First-principles data

| Crystal | Symmetry | System | Theory | Remark | Isotropic ²⁷Al hyperfine coupling a [MHz] | Axial ²⁷Al hyperfine coupling b (A∥ = a + 2b) [MHz] |
|---|---|---|---|---|---|---|
| wurtzite AlN | P63mc | C on N's site next to Hf on Al's site, charge +1, spin 1/2, about C3v symmetry, nucleus: Al with 3 N at 1.87 to 1.89 Å and 1 C at 1.97 Å, 1.97 Å from the atom with the most spin, mean of 3 alike | r²SCAN on HSE06 geometries | the isotropic part lacks core polarization | -24.7 | 1.43 |